When N replacing O near the interface of an amorphous Al2O3 layer on amorphous InGaZnO4 (depth in a-InGaZnO4 = 0.6 Å, relative to interface 2) is calculated with r2SCAN (remark: one site in one model; shallow levels aren't counted; includes a wider rearrangement of the stack; a more oxidized form may be more stable; its depth differs with its charge), the stable charge state at the VBM of amorphous InGaZnO4 is 5 e and the defect charge state with the Fermi level at the conduction band edge of amorphous InGaZnO4 is 0.00 e. We ran HSE06 on oxygen interstitial close to the amorphous SiO2/amorphous InGaZnO4 interface (1.2 Å into the amorphous InGaZnO4 from interface 1, bonded to 1 In + 1 O at charge +2, bonded to 2 Ga + 1 In at charge -2) (remark: one site in one model; shallow levels aren't counted; includes a wider rearrangement of the stack; the defect moves or rebonds away from this site) and found that its stable charge state at the VBM of amorphous InGaZnO4 is 2 e and its defect charge state with the Fermi level at the conduction band edge of amorphous InGaZnO4 is -2 e.